Computed values

DFT-PBEsol run on ZnTi2Si (Pmmm) finished: incompressibility = 140 GPa
HSEsol run on Cd2SeTe (P3m1), (11-20) surface, 6.6 Å film finished: theoretical E_gap = 2.57 eV